Computed values

r2SCAN+rVV10 predicts that Sr₃P₂S₈ (space group R-3c) has an average QTAIM charge of Sr of 1.58 e, an average QTAIM charge of P of 1.57 e and an average QTAIM charge of S of -0.98 e. r2SCAN meta-GGA predicts that BaInGa (space group P4/nmm) has an average QTAIM charge of Ba of 1.13 e, an average QTAIM charge of In of -0.26 e and an average QTAIM charge of Ga of -0.87 e. r2SCAN meta-GGA gives Pd₃Au₄In (space group Immm) an average QTAIM charge of Pd of -0.12 e, an average QTAIM charge of Au of -0.14 e and an average QTAIM charge of In of 0.92 e. r2SCAN meta-GGA predicts that Yb₃Ir₄Ge₁₃ (space group Pm-3n) has an average QTAIM charge of Yb of 1.48 e, an average QTAIM charge of Ir of -1.16 e and an average QTAIM charge of Ge of 0.02 e. r2SCAN meta-GGA gives GaAl₂ (space group Pnma) an average QTAIM charge of Ga of -0.72 e and an average QTAIM charge of Al of 0.36 e. r2SCAN+rVV10 gives Fr2TiAs2 (space group Ibam) an average QTAIM charge of Fr of 0.73 e, an average QTAIM charge of Ti of 1.50 e and an average QTAIM charge of As of -1.48 e. r2SCAN+rVV10 gives PbS₂O₃ (space group Pbca) an average QTAIM charge of Pb of 1.45 e, an average QTAIM charge of S of 1.35 e and an average QTAIM charge of O of -1.39 e. r2SCAN meta-GGA predicts that ScZrRuRh (space group F-43m) has an average QTAIM charge of Sc of 1.56 e, an average QTAIM charge of Zr of 1.58 e, an average QTAIM charge of Ru of -1.54 e and an average QTAIM charge of Rh of -1.59 e. r2SCAN meta-GGA gives YScGe2O7 (space group C2) an average QTAIM charge of Y of 2.30 e, an average QTAIM charge of Sc of 2.17 e, an average QTAIM charge of Ge of 2.50 e and an average QTAIM charge of O of -1.35 e. r2SCAN+U predicts that FrBa2Co2F9 (space group R3m) has an average QTAIM charge of Fr of 0.94 e, an average QTAIM charge of Ba of 1.74 e, an average QTAIM charge of Co of 1.52 e and an average QTAIM charge of F of -0.83 e. r2SCAN meta-GGA predicts that MgGa5 (space group Cmmm) has an average QTAIM charge of Mg of 1.56 e and an average QTAIM charge of Ga of -0.31 e. r2SCAN meta-GGA gives Y₆Ru₅In (space group Cmmm) an average QTAIM charge of Y of 1.51 e, an average QTAIM charge of Ru of -1.63 e and an average QTAIM charge of In of -0.93 e.